First-principles data

Task: estimate the r2SCAN result for NbIrGa (P-62m).
Answer: elastic constant C11 395 GPa, elastic constant C12 191 GPa, elastic constant C13 134 GPa, elastic constant C33 358 GPa and elastic constant C44 96.4 GPa

Task: estimate the r2SCAN result for LaRh2B2C (I4/mmm) (remark: metallic, and in good metals electrons carry most of the heat).
Answer: Wiedemann–Franz electronic thermal conductivity at 300 K 46 W m⁻¹ K⁻¹, K/G 3.18, speed of longitudinal sound waves 5.89 km s⁻¹, transverse wave speed cT 2.77 km s⁻¹, average sound velocity 3.12 km s⁻¹, θD 395 K and κ_min 1.2 W m⁻¹ K⁻¹